First-principles data

Crystal  Space group  Functional  Theoretical band gap [eV]
HfW4S10  C2/m  hybrid DFT (HSE06)  0.00